Simulation summary

[binary-encounter-Bethe (BEB) theory on Hartree-Fock orbitals with an ωB97M-V threshold] gaseous W(CO)3, name: tricarbonyltungsten (remark: not checked against measurements; Hartree-Fock's electronic state may differ from DFT's): electron collisional ionisation rate coefficient in a Maxwellian plasma with kT_e = 2 eV = 1e-15 m³/s, electron collisional ionisation rate coefficient in a Maxwellian plasma with kT_e = 3 eV = 5.6e-15 m³/s, electron collisional ionisation rate coefficient in a Maxwellian plasma with kT_e = 5 eV = 2.6e-14 m³/s, electron collisional ionisation rate coefficient in a Maxwellian plasma with kT_e = 10 eV = 1.1e-13 m³/s
[binary-encounter-Bethe (BEB) theory on Hartree-Fock orbitals with an ωB97M-V threshold] gaseous ZrCpH3, name: (cyclopentadienyl)trihydridozirconium (remark: not checked against measurements; Hartree-Fock's electronic state may differ from DFT's): electron collisional ionisation rate coefficient in a Maxwellian plasma with kT_e = 2 eV = 5.5e-16 m³/s, electron collisional ionisation rate coefficient in a Maxwellian plasma with kT_e = 3 eV = 4.2e-15 m³/s, electron collisional ionisation rate coefficient in a Maxwellian plasma with kT_e = 5 eV = 2.5e-14 m³/s, electron collisional ionisation rate coefficient in a Maxwellian plasma with kT_e = 10 eV = 1.2e-13 m³/s
[binary-encounter-Bethe (BEB) theory on Hartree-Fock orbitals with an ωB97M-V threshold] gaseous TaCl4(OPh), name: tetrachloro(phenoxo)tantalum (remark: not checked against measurements; Hartree-Fock's electronic state may differ from DFT's): electron collisional ionisation rate coefficient in a Maxwellian plasma with kT_e = 2 eV = 5.7e-16 m³/s, electron collisional ionisation rate coefficient in a Maxwellian plasma with kT_e = 3 eV = 4.8e-15 m³/s, electron collisional ionisation rate coefficient in a Maxwellian plasma with kT_e = 5 eV = 3.3e-14 m³/s, electron collisional ionisation rate coefficient in a Maxwellian plasma with kT_e = 10 eV = 1.8e-13 m³/s
[binary-encounter-Bethe (BEB) theory on Hartree-Fock orbitals with an ωB97M-V threshold] gaseous AsH2(tBu), name: (tert-butyl)arsine (remark: not checked against measurements): electron collisional ionisation rate coefficient in a Maxwellian plasma with kT_e = 2 eV = 4.3e-16 m³/s, electron collisional ionisation rate coefficient in a Maxwellian plasma with kT_e = 3 eV = 3.3e-15 m³/s, electron collisional ionisation rate coefficient in a Maxwellian plasma with kT_e = 5 eV = 2.1e-14 m³/s, electron collisional ionisation rate coefficient in a Maxwellian plasma with kT_e = 10 eV = 1.1e-13 m³/s